When orthorhombic Ba3In2Ge2 in Immm, #71 is calculated with DFT-r2SCAN, the germanium 4s occupation number per atom is 1.5, the mean energy of the filled germanium 4s states measured from the Fermi level is -7.94 eV, the germanium 4p occupation number per atom is 3.7 and the mean energy of the filled germanium 4p states measured from the Fermi level is -1.66 eV.
When Mg14CoNi in Amm2 is calculated with DFT-r2SCAN, the cobalt 3d occupation number per atom is 8.0, the mean energy of the filled cobalt 3d states measured from the Fermi level is -2.19 eV, the nickel 3d occupation number per atom is 9.1 and the mean energy of the filled nickel 3d states measured from the Fermi level is -1.44 eV.
We ran r2SCAN+U on CrSb(PO4)2 in P21/m and found that its phosphorus 3p occupation number per atom is 1.1, its barycentre of the filled part of the P 3p band referenced to the valence band edge Ev is -5.62 eV, its oxygen 2p occupation number per atom is 5.0 and its barycentre of the filled part of the O 2p band referenced to the valence band edge Ev is -3.50 eV.
We ran DFT-r2SCAN on BiPt3O8 in P63mc and found that its bismuth 6s occupation number per atom is 1.7, its mean energy of the filled bismuth 6s states measured from the Fermi level is -9.25 eV, its bismuth 6p occupation number per atom is 1.2, its mean energy of the filled bismuth 6p states measured from the Fermi level is -5.08 eV, its platinum 5d occupation number per atom is 7.6 and its mean energy of the filled platinum 5d states measured from the Fermi level is -4.49 eV.
We ran DFT-r2SCAN on orthorhombic La2PdGe in Amm2, #38 and found that its lanthanum 5d occupation number per atom is 2.0, its mean energy of the filled lanthanum 5d states measured from the Fermi level is -1.92 eV, its lanthanum 4f occupation number per atom is 0.2, its mean energy of the filled lanthanum 4f states measured from the Fermi level is -1.49 eV, its palladium 4d occupation number per atom is 9.2 and its mean energy of the filled palladium 4d states measured from the Fermi level is -3.24 eV.
We ran DFT-r2SCAN on wendwilsonite (Ca2Mg(AsO4)2·2H2O) and found that its hydrogen 1s occupation number per atom is 0.4, its barycentre of the filled part of the H 1s band referenced to the valence band edge Ev is -6.51 eV, its arsenic 4s occupation number per atom is 0.5, its barycentre of the filled part of the As 4s band referenced to the valence band edge Ev is -7.71 eV, its arsenic 4p occupation number per atom is 1.2 and its barycentre of the filled part of the As 4p band referenced to the valence band edge Ev is -3.97 eV.
We ran DFT-r2SCAN on CrNi9Ga2 in P4/mmm and found that its chromium 3d occupation number per atom is 5.1, its mean energy of the filled chromium 3d states measured from the Fermi level is -2.53 eV, its nickel 3d occupation number per atom is 8.8, its mean energy of the filled nickel 3d states measured from the Fermi level is -2.06 eV, its gallium 4s occupation number per atom is 1.3 and its mean energy of the filled gallium 4s states measured from the Fermi level is -7.58 eV.
When tetragonal BaAuSn2Ge in I4mm, #107 is calculated with DFT-r2SCAN, the barium 5p occupation number per atom is 6.0, the mean energy of the filled barium 5p states measured from the Fermi level is -14.19 eV, the gold 5d occupation number per atom is 9.6, the mean energy of the filled gold 5d states measured from the Fermi level is -5.27 eV, the tin 5s occupation number per atom is 1.6 and the mean energy of the filled tin 5s states measured from the Fermi level is -7.17 eV.
We ran r2SCAN+rVV10 on tetragonal Cs10Po4Se in I4/m, #87 and found that its cesium 5p occupation number per atom is 6.0, its barycentre of the filled part of the Cs 5p band referenced to the valence band edge Ev is -8.67 eV, its polonium 6p occupation number per atom is 5.3, its barycentre of the filled part of the Po 6p band referenced to the valence band edge Ev is -0.27 eV, its selenium 4p occupation number per atom is 5.4 and its barycentre of the filled part of the Se 4p band referenced to the valence band edge Ev is -0.40 eV.
We ran DFT-r2SCAN on rhombohedral La5NS4 in R-3m, #166 and found that its lanthanum 5d occupation number per atom is 1.8, its mean energy of the filled lanthanum 5d states measured from the Fermi level is -3.00 eV, its lanthanum 4f occupation number per atom is 0.2, its mean energy of the filled lanthanum 4f states measured from the Fermi level is -2.51 eV, its nitrogen 2p occupation number per atom is 4.0 and its mean energy of the filled nitrogen 2p states measured from the Fermi level is -2.65 eV.
When Ni3InGa2 in P6/mmm is calculated with DFT-r2SCAN, the nickel 3d occupation number per atom is 8.9, the mean energy of the filled nickel 3d states measured from the Fermi level is -2.11 eV, the indium 5s occupation number per atom is 1.3, the mean energy of the filled indium 5s states measured from the Fermi level is -5.62 eV, the indium 5p occupation number per atom is 1.9 and the mean energy of the filled indium 5p states measured from the Fermi level is -3.53 eV.
When tetragonal CaSnGeCl6 in P4_2nm, #102 is calculated with r2SCAN+rVV10, the chlorine 3p occupation number per atom is 5.5 and the barycentre of the filled part of the Cl 3p band referenced to the valence band edge Ev is -2.99 eV.
When La8RuAu2 in C2/m is calculated with DFT-r2SCAN, the lanthanum 5d occupation number per atom is 2.3, the mean energy of the filled lanthanum 5d states measured from the Fermi level is -1.28 eV, the lanthanum 4f occupation number per atom is 0.1, the mean energy of the filled lanthanum 4f states measured from the Fermi level is -1.29 eV, the ruthenium 4d occupation number per atom is 7.3 and the mean energy of the filled ruthenium 4d states measured from the Fermi level is -2.16 eV.
We ran r2SCAN+U+rVV10 on monoclinic Rb3CuHg2Cl9 in C2/m, #12 and found that its rubidium 4p occupation number per atom is 6.0, its barycentre of the filled part of the Rb 4p band referenced to the valence band edge Ev is -9.32 eV, its copper 3d occupation number per atom is 9.4, its barycentre of the filled part of the Cu 3d band referenced to the valence band edge Ev is -3.57 eV, its mercury 5d occupation number per atom is 9.9 and its barycentre of the filled part of the Hg 5d band referenced to the valence band edge Ev is -5.90 eV.
We ran DFT-r2SCAN on orthorhombic Sr5Ca6La in Immm, #71 and found that its lanthanum 5d occupation number per atom is 3.1, its mean energy of the filled lanthanum 5d states measured from the Fermi level is -0.64 eV and its lanthanum 4f occupation number per atom is 0.028.
We ran DFT-r2SCAN on orthorhombic LaMnAl4 in Cmcm, #63 and found that its lanthanum 5d occupation number per atom is 2.5, its mean energy of the filled lanthanum 5d states measured from the Fermi level is -2.33 eV, its lanthanum 4f occupation number per atom is 0.2, its mean energy of the filled lanthanum 4f states measured from the Fermi level is -1.31 eV, its manganese 3d occupation number per atom is 5.7 and its mean energy of the filled manganese 3d states measured from the Fermi level is -2.72 eV.